First-principles data

Q: What does PBEsol on HSE06 geometries give for a defect pair of N at the O position and Y at the Zr position in monoclinic ZrO2 (space group P21/c) (charge +3, spin 1/2, on the O site with 3 Zr at a mean 2.09 Å, about C1 symmetry, nucleus: Zr with 7 O at 2.02 to 2.35 Å, 3.15 Å from the atom with the most spin) (remark: the isotropic part is numerically unsure by about 3 MHz; the isotropic part lacks core polarization)?
A: The ⁹¹Zr Fermi contact term A_iso is -17.0 MHz.